Calculated properties

According to r2SCAN, complex of one oxygen vacancy and 2 fluorine atoms near the a-HfO2/a-InGa3Zn2O8 interface (0.7 Å from interface 1 on the amorphous InGa3Zn2O8 side) (remark: one site in one model; a nearby site is lower; a lower state of another sort isn't counted; a lower structure may be missing; not checked against measurements) has an Eb (positive = bound) vs. 2 isolated interstitial F atoms 5.4 Å into a-InGa3Zn2O8, EF at the VBM of a-InGa3Zn2O8 of 1.77 eV.